[hybrid DFT (HSE06)] SnSe, sheet, +4.5% biaxial strain in its plane: ionization potential = 5.01 eV
[GFN1-xTB (tight binding)] Al4NPAs2 [R3m]: wavenumber of the lowest-lying optical phonon at the Brillouin zone centre (negative if imaginary) = 32.01 cm⁻¹
[GW (G0W0@PBE)] Mo4Se7Te [Pm], (001) in-plane biaxial strain of +3%: calculated minimum vertical band gap = 1.309 eV
[DFT-PBEsol] Na2HCl [R-3m], (0001) in-plane biaxial strain of +3%: static k value = 10.4